- Au substituting for Ru in amorphous Ru50Ti50, site average: RPBE on r2SCAN geometries (remark: not checked against measurements; a learned potential made the glass; some hops end in hardly any well; sites were chosen for an easy hop of the host's atom) Em (hop into adjacent Ru vacancy) 0.40 eV
- Mg on Ru's site in amorphous Ru50Ti50, mean over sites: PBEsol on r2SCAN geometries (remark: not checked against measurements; a learned potential made the glass; only 2 sites gave a value; sites were chosen for an easy hop of the host's atom) Em (hop into adjacent Ru vacancy) 0.26 eV
- Re substituting for Ru in amorphous Ru37Ta37N26, site average: RPBE on r2SCAN geometries (remark: not checked against measurements; a learned potential made the glass; only 2 sites gave a value; sites were chosen for an easy hop of the host's atom) Em (hop into adjacent Ru vacancy) 1.39 eV